DFT results

formula & symmetry & system & theory & shortest interatomic distance to Cl at the core in charge state +1 [angstrom] & Löwdin Q(Cl), core site, charge state +1 [e] & distance from the dislocation core center to the most stable site, q = +1 [angstrom] & Voronoi excess volume, before segregation, of its most favourable core site at charge +1 [%] \\
\hline
Si & Fd-3m & interstitial Cl at the perfect 60° dislocation, Burgers vector 1/2⟨110⟩, line along ⟨110⟩, glide plane (111), core structure: glide set, with a 5/7 ring and its core atoms paired along the line, one defect per 15.4 Å of line & r2SCAN meta-GGA & 2.23 & -0.06 & 2.6 & 7.3 \\